DFT results

Compound  Case  Theory  Remark  Result
β-silicon nitride  complex of C at the N position and a H interstitial defect (C_N–H_i), charge -1, spin 1/2, on the N site with 3 Si at a mean 1.74 Å, about Cs symmetry, nucleus: Si with 4 N at 1.70 to 1.73 Å, 3.12 Å from the atom with the most spin  DD-PBE0 on HSE06 geometries  this charge is never the stable one; the isotropic part lacks core polarization  isotropic HFCC of ²⁹Si -125 MHz; silicon-29 dipolar hyperfine coupling constant (A∥ − A_iso)/2 -6.08 MHz
SiO2(101) (α-cristobalite, single SiOH: 4.9 nm⁻²)  O atom (in C9H17HfN2O3; bonded to 2 O) of the adsorbed product of the step O-Hf(C5H5)(NMe2)2* + O3 → O-Hf(C5H5)(NMe2)(NMeCH2-OOOH)* (earlier: HfCp(NMe2)3 binds at O-H and loses NMe2 as HNMe2), adsorbed at a surface density of 0.61 × 10¹⁴ per cm²  r²SCAN on r²SCAN+rVV10 geometries  the product may have lower forms  Bader charge on O in the ground state -0.07 e
the reaction Al(N(CH3)2)* → Al* + N(CH3)2* on Al-terminated RuAl(100)  -  optB88-vdW//rev-vdW-DF2  the same calculation in rev-vdW-DF2 missed its lab check  activation energy (Ea) relative to the adsorbed reactant state 0.83 eV
bare, unpassivated (110) GaAs  -  PBEsol ΔSCF on r²SCAN+rVV10 geometries  its calibration, in a metal, may not carry over  interior Ga 2p3/2 BE (depth ≈ 4 Å, vs. E_vac, one-point calibration to experiment) 1121.66 eV; interior As 3d5/2 BE (depth ≈ 4 Å, vs. E_vac, one-point calibration to experiment) 45.76 eV